First-principles data

* (1 0 0) inverse trirutile Cr₂O₆W surface, slab thickness = 9.1 Å: BEEF-vdW (remark: not the ground state) net magnetization 0.67 Bohr magnetons per atom
* (1 1 0) Co₂Ga₃Ni surface (#123), slab thickness = 7.9 Å: r2SCAN+rVV10 net magnetization 0.28 Bohr magnetons per atom
* CoNi (P-6m2): LDA net magnetization 1.12 Bohr magnetons per atom [observed: Co0.5Ni0.5 (alloy, Fm-3m): saturation moment per atom = 1.14 μB]
* (1 1 0) Co₂GeNi₂Si₃ surface (#42), slab thickness = 4.4 Å: HISS net magnetization 0.38 Bohr magnetons per atom
* Zr2Fe3Si (P63/mmc), (10-10) surface, 12.8 Å film: HISS net magnetization 1.02 Bohr magnetons per atom
* Fe5Sb2As2 (Imm2): r²SCAN net magnetization 1.36 Bohr magnetons per atom
* B₂GeMn₅ (#140): PBEsol net magnetization 0.96 Bohr magnetons per atom
* In₄RhSc₅ (#123): r²SCAN (remark: doubtful) net magnetization 0.14 Bohr magnetons per atom
* Co5Pd3 (P3m1): HISS (remark: doubtful: the run may have ended in a false, metastable or unconverged electronic or spin state) net magnetization 1.29 Bohr magnetons per atom
* CoFe₂ (#164): HSE06 net magnetization 2.45 Bohr magnetons per atom
* (1 1 0) H₆K₂Mn surface (#225), slab thickness = 8.6 Å: PBEsol net magnetization 0.33 Bohr magnetons per atom
* (1 1 0) CoNi₂Pt surface (#99), slab thickness = 5.5 Å: HSEsol net magnetization 1.12 Bohr magnetons per atom
* (1 0 0) AuCuNi₂ surface (#119), slab thickness = 3.7 Å: PBEsol (remark: doubtful) net magnetization 0.23 Bohr magnetons per atom
* (1 0 1) Ni₄Zn surface (#87), slab thickness = 8.9 Å: r²SCAN net magnetization 0.49 Bohr magnetons per atom
* (1 1 0) L21 Co₂FeGa surface, slab thickness = 8.0 Å: PBEsol net magnetization 1.22 Bohr magnetons per atom
* Cu₂LuO₄ (#88): BEEF-vdW net magnetization 0.13 Bohr magnetons per atom
* (1 0 0) Ag₂Co₃Cu₂ surface (#107), slab thickness = 4.0 Å: HSE06 net magnetization 0.90 Bohr magnetons per atom
* AgNiO₂ (#15): PBEsol net magnetization 0.21 Bohr magnetons per atom
* V3Rh7, (100) film, about 13 Å thick ({110} on the underlying cubic axes), with Co for the outermost Rh: PBEsol (remark: doubtful) net magnetization 0.08 Bohr magnetons per atom
* DyAgSi (P-62m): v2-sregTM net magnetization 1.59 Bohr magnetons per atom
* (1 1 0) Co₂NiRb₂S₄ surface (#69), slab thickness = 4.9 Å: r²SCAN net magnetization 0.44 Bohr magnetons per atom
* (1 1 0) CrO₄Sc surface (#141), slab thickness = 7.2 Å: r²SCAN net magnetization 0.17 Bohr magnetons per atom
* Ni₅Pd₇, (100)-oriented slab, thickness t ≈ 11 Å: HSE06 net magnetization 0.61 Bohr magnetons per atom
* In₃MnZr (#10): AM05 (remark: not the ground state) net magnetization 0.73 Bohr magnetons per atom